DFT results

Task: estimate the rev-vdW-DF2//r2SCAN+rVV10 result for (2,4-dimethylpentadienyl)(ethylcyclopentadienyl)ruthenium adsorbed on a full inhibitor layer of (dimethylamino)trimethylsilane (bound by SiMe3(NMe2) → SiC5H14N* + ½ H2; 1.9 per nm²), less one molecule per cell, on clean Ru(0001) (1.57 nm² cell) (remark: not checked against measurements).
Answer: adsorption energy for molecular (undissociated) adsorption, negative if favorable -1.10 eV

Q: What does r2SCAN on r2SCAN+rVV10 geometries give for an O atom (in C2H6AlO; bonded to H and Al; accepting an H bond from O) of the adsorbed product of the step O-AlEt2* + H2O → O-AlEt(OH)* + C2H6 (earlier: AlEt3 monomer binds at O-H and loses Et as C2H6) on SiO2(101) (α-cristobalite, single SiOH: 4.9 nm⁻²) (coverage 0.61 per nm²) (remark: the product may have lower forms)?
A: The ground-state partial charge on O from Bader analysis is -1.44 e, the Q_Bader of O (final state, incl. core-hole charge) is -0.82 e and the number of electrons gained by the adsorbate on core-hole formation from Bader analysis, which overestimates the charge transfer is 0.12.

Task: estimate the r2SCAN ΔSCF on r2SCAN+rVV10 geometries result for an O atom (in HMoO3; bonded to Mo, and to Ga of the surface) of the adsorbed product of the step O-MoO2Cl* + H2O → O-MoO2(OH)* + HCl (earlier: MoO2Cl2 binds at O-H and loses Cl as HCl) on a-InGaZnO4 (6.9 OH/nm²) (coverage 0.86 per nm²) (remark: its lab check passed, but had no case like this; one small patch, and a learned potential made the glass; the surface is metastable, as it has a lower form; the product may have lower forms).
Answer: O 1s XPS peak position on a binding-energy scale zeroed at the adsorbate-free surface's vacuum level and calibrated with one measured line 536.07 eV, O 1s chemical shift referenced to the substrate's own O 1s line 1.52 eV, initial-state part of BE(O 1s) − BE(substrate O 1s) 1.29 eV and final-state component of the O 1s CLS (referenced to the substrate line) 0.23 eV

Q: What does HSE06 ΔSCF on r2SCAN+rVV10 geometries give for a C atom (bonded to 2 C and S) of intact adsorbed PhSH on hydroxylated monoclinic HfO2(-111), with 2.3 terminal OH and 2.3 bridging OH per nm² (coverage 0.76 per nm²) (remark: its lab check passed, but had no case like this)?
A: The C 1s XPS peak position on a binding-energy scale zeroed at the adsorbate-free surface's vacuum level and calibrated with one measured line is 290.46 eV.